NbB [Fm-3m, cubic]
functional: r2SCAN meta-GGA
E_form: -0.69 eV per atom